Calculated properties

crystal	case	functional	remark	result
Si vacancy with added 2 H near the interface of SiO2 on 4H-SiC(11-20)	2.3 Å on the 4H-SiC side of interface 1	HSE06 hybrid DFT	one site in one model; a broken-symmetry spin state; this method missed its lab check	0/-1 CTL referenced to the 4H-SiC VBM 1.54 eV
H_i near the Al2O3/4H-SiC(0001) interface	2.5 Å into the 4H-SiC from interface 1, the Si face, (0001), of 4H-SiC against Al2O3, bonded to 1 C + 1 Si at charge +1, bonded to 3 Si at charge -1	HISS	one site in one model; its depth differs with its charge; the same calculation in HSE06 missed its lab check	+1/-1 CTL referenced to the 4H-SiC VBM 2.41 eV